Calculated properties

formula & symmetry & functional & result \\
\hline
Mn$_{3}$HgTe$_{4}$ & P1 & mTASK & maximum local spin moment 4.586 μB \\
LiBeZrAu & F$\bar{4}$3m & PBE0 & calculated smallest direct gap 1.954 eV \\